Computed values

Within ωB97M-V//ωB97X-D3(BJ), O + GeH₄ → OH + GeH₃ (abstraction, gas phase) is found to have a Eckart tunneling factor at the highest transition state (100 °C) of 0.91, a Eckart tunneling factor at the highest transition state (200 °C) of 0.93, a Eckart tunneling factor at the highest transition state (300 °C) of 0.94 and a Eckart tunneling factor at the highest transition state (400 °C) of 0.94.
Within r2SCAN with HSE06 band edges, the titanium interstitial in MgZn₇Se₈ in F4̄3m (chemically ordered alloy) (remark: a lower state may be missing; such peaks were too low in GaN) is found to have an emission peak if radiative (hole capture at charge +1) of 1.19 eV.
A Ga atom (neighbours O at 1.83, 1.84, 1.85, 1.99 and 2.08 Å; nearest metal Ga at 2.86 Å) in amorphous indium gallium zinc oxide with an atomic ratio of In:Ga:Zn = 1:2:1 (melt-quench model no. 6, without defects) was studied in r2SCAN ΔSCF (remark: not checked against measurements; a learned potential made the glass), where its core-level Ga 2p binding-energy shift (relative to its element's mean in the defect-free film) equals -0.33 eV.
zinc blende AlN with Mg on 25% of the cation sites and Zr on 25% of the cation sites (stress-free, one quasi-random Al24Mg12Zr12N48 cell) was studied in HSE06 on r2SCAN+rVV10 geometries (remark: not checked against measurements), where its energy relative to the wurtzite phase equals 40.3 meV per formula unit.
Within RPBE, V migration by the vacancy mechanism in Ni in Fm-3m (path: the lowest for long-range travel, on Ni's site, paired with a vacancy of Ni) is found to have a migration barrier of 1.01 eV.
Within rev-vdW-DF2 on r2SCAN+rVV10 geometries, the reaction Si-N + H2S → Si-SH + H-N of one molecule with one Si-N bond in a-Si₂N₂O (one site chosen for a low TS energy: bond length 1.72 Å, Si under attack bound to 1 O and 3 N, departing N bound to 3 Si at 87° and 122° from the bond) (remark: barely checked against measurements; a learned potential made the glass; probably about 0.2 eV too low, to judge by coupled cluster on molecules; the attacked bond doesn't fully break) is found to have a transition-state energy (relative to the free gas and the empty glass) of 1.17 eV and an activation barrier (from the molecule's lowest state beside the bond) of 0.79 eV.
Within r2SCAN+rVV10, an interface-adjacent O vacancy for o-HfO₂(100) on a-SiO₂ (3.0 Å into the orthorhombic HfO2 from interface 1, total charge 0, reaction: among the atoms of the O vacancy + H2, a step that breaks Hf-H and forms Hf-H and Hf-H) (remark: one path at one site in one model; the start was held apart, and is no minimum; not checked against measurements) is found to have a reaction energy (final less initial state) of -0.60 eV.
Within PBE0-D3(BJ)/SMD//B3LYP-D4, the aqueous cleavage of the Si-Si bond of Si(OSiH3)2(SiH3)-SiH3 (a cluster model of silicon under its native oxide) by F⁻ (plus 3 explicit H2O, etchant conc. 1 M, proceeding associatively) (remark: this method missed its lab check) is found to have a Gibbs energy of the third transition state relative to the separated reactants (Si-O forms, 25 °C) of 70.7 kJ/mol and a Gibbs energy of the third intermediate relative to the separated reactants (with the bond broken and a new group on the center, 25 °C) of 66.8 kJ/mol.